Simulation summary

According to DFT (r2SCAN), Pt3NiGeSi3 (Pm, No. 6) (+1% uniaxial strain along [001]) has a density of states within about 0.2 eV of the Fermi energy of 0.280 states/eV per atom, a ΔE vs. the undeformed cell of 0.898 meV/atom and a uniaxial stress (tension positive) of 1.867 GPa.
According to DFT (r2SCAN), TaTiRu2Rh2Co2 (Pmmm, No. 47) (+2.4% biaxial strain in the (001) plane) has a density of states within about 0.2 eV of the Fermi energy of 0.958 states/eV per atom.
At the PBE+U level, CuGaOSe (P3m1, No. 156) shows a density of states within about 0.2 eV of the Fermi energy of 0.378 states/eV per atom.
According to rSCAN, NbMo2 (P-3m1, No. 164) (+3.6% biaxial strain in the (0001) plane) has a density of states within about 0.2 eV of the Fermi energy of 0.536 states/eV per atom and a mean Fermi velocity ⟨v_F⟩ of 7.450 10⁵ m/s.
At the DFT-PBE level, HfNb3Si4 (Pm, No. 6) shows a density of states within about 0.2 eV of the Fermi energy of 0.530 states/eV per atom.
According to DFT (r2SCAN), MoH (P4_2/mmc, No. 131) has a density of states within about 0.2 eV of the Fermi energy of 0.511 states/eV per atom and a mean Fermi velocity ⟨v_F⟩ of 5.150 10⁵ m/s.
At the DFT (r2SCAN) level, HfZrWMo3 (R3m, No. 160) (+1.5% biaxial strain in the (0001) plane) shows a density of states within about 0.2 eV of the Fermi energy of 0.473 states/eV per atom.
At the DFT-PBEsol level, NbSi (Cmmm, No. 65) (on the lattice of ZrSi) shows a density of states within about 0.2 eV of the Fermi energy of 0.645 states/eV per atom.